| Crystal | Symmetry | Case | Method | Remark | Result |
|---|---|---|---|---|---|
| Ge | - | (v_Ge + Sb_Ge) complex, in the -1 charge state with spin 1, roughly C_3v point symmetry, at the measured lattice | r2SCAN on HSE06 geometries | the ground state is unsure; probably depends on the cell's size | sum of Ge atomic spin populations 2.00 electrons; sum of Sb atomic spin populations 0.00 electrons |
| monoclinic ZrO2 | P21/c | Ge on Zr's site next to Ge on Zr's site, charge +1, spin 1/2, about Ci symmetry | r2SCAN on HSE06 geometries | - | sum of Ge atomic spin populations -0.02 electrons; sum of O atomic spin populations 1.02 electrons; sum of Zr atomic spin populations -0.01 electrons |
| tetragonal GeO₂ | - | Y_Ge, q = 0, S = 1/2, approximate Cs symmetry | DD-PBE0 on HSE06 geometries | - | sum of Ge atomic spin populations -0.02 electrons; sum of O atomic spin populations 1.03 electrons; sum of Y atomic spin populations -0.01 electrons |
| zinc-blende SiGe | F-43m | Zn on Si's site, an ordered alloy, charge -1, spin 1/2, about Cs symmetry | DD-PBE0 on HSE06 geometries | probably depends on the cell's size | sum of Ge atomic spin populations 0.55 electrons; sum of Si atomic spin populations 0.37 electrons; sum of Zn atomic spin populations 0.07 electrons |